First-principles data

palmierite-type Ba3Nb2O8, substitutional Cs impurity at the Ba site (4-fold site), substituted fraction x = 1/6 by DFT-LDA → net spin moment of the cell 0.963 μB, largest spin moment on one atom 0.090 μB
Ga1 Mg2 Rh1 in P6_3/mmc, #194, substitutional Pb impurity at the Ga site, substituted fraction x = 1/8 by DFT (PBEsol) (remark: doubtful) → substitution energy 1.01 eV
Heusler MnCo2Ge, substitutional Cd impurity at the Mn site, substituted fraction x = 1/8 by DFT (PBEsol) → substitution energy 1.83 eV
Ca1 Ge1 Pd1 in P2_1/c, #14, (010) surface, film 8.6 angstroms in thickness by DFT-LDA (remark: doubtful: it includes the strain energy of another functional's geometry) → surface energy 1.31 J/m2
Ag2 Se1 Sr1 Te1 in P3m1, #156, (11-20) surface, film 9.0 angstroms in thickness by DFT (PBEsol) → ionization energy 4.40 eV
Cd1 Pb4 Te5 in C2/m, #12 by vdW-DF (remark: doubtful) → mean electron effective mass 0.14 m_e
Cd1 Pb5 S6 in P-3m1, #164 by DFT (PBEsol) (remark: without LO-TO splitting) → highest zone-center phonon frequency 239 cm-1
Ba2 Ca1 In2 Sb4 in C2/m, #12 by DFT (PBEsol) → lowest optical phonon at the zone centre (negative if imaginary) 48.93 cm⁻¹
α-tungsten monocarbide, substitutional Mn impurity at the W site, substituted fraction x = 1/18 by HSE06 hybrid DFT → density of states within about 0.4 eV of the Fermi level 0.092 states/eV per atom
IrB2 (iridium diboride) in Pmmn, #59 by DFT (PBEsol) → volume 9.4 Å³/atom
B1 Ge1 Mn6 Si1 in P-6, #174 by r2SCAN meta-GGA → density 6.571 g/cm³, mean distance to the nearest neighbour 2.353 Å, lattice constant a 6.427 Å, lattice constant c 3.116 Å, mean distance from Ge to its 9 nearest neighbours 2.538 Å, mean distance from Si to its 9 nearest neighbours 2.489 Å
Au5 Sc1 Y4 in P4/mmm, #123, (110) surface, film 4.9 angstroms in thickness by HSE06 hybrid DFT → density of states within about 0.2 eV of the Fermi level 0.787 states/eV per atom
Pd13 Pt3 in Amm2, #38, neutral Pd-site vacancy (site 7 of 7), Pt-rich environment, 32 atoms per supercell by r2SCAN meta-GGA → formation energy 1.11 eV
CaCuP2 in Cmcm by TM → density of states within about 0.2 eV of the Fermi level 0.260 states/eV per atom
Bi2 Mg1 O6 in P4_2/mnm, #136, substitutional F impurity at the O site (site 1 of 2), substituted fraction x = 1/24 by r2SCAN meta-GGA → theoretical gap between filled and empty levels 0.000 eV
Mn1 Se4 Sn1 in C2/m, #12, neutral Sn-site vacancy, 36-atom supercell by HSEsol → net spin moment of the cell 14.01 μB, largest spin moment on one atom 3.798 μB